Computed values

An O atom (bonded to 2 Ga and 2 Zn; 3.97 Å from the defect) at an O vacancy (charge +2; the missing O was bonded to 2 In and 2 Zn; nearest metals In at 2.0 Å, Zn at 2.2 Å, Zn at 2.3 Å, Ga at 3.4 Å and Ga at 3.8 Å) in low-density a-InGaZnO<sub>4</sub> (ρ = 5.24 g/cm³) was studied in HSE06 on r2SCAN geometries (remark: such values missed their lab check; a learned potential made the glass; includes a lasting rearrangement of the glass; the sign means little, as η is near 1), where its NQCC C_Q for ¹⁷O equals -2.86 MHz.